DFT results

Crystal, Space group, System, Theory, EA [eV]
Ba2CaMoO6, C2/m, "(010) surface, 5.9 Å film", DFT-HSE06, 1.86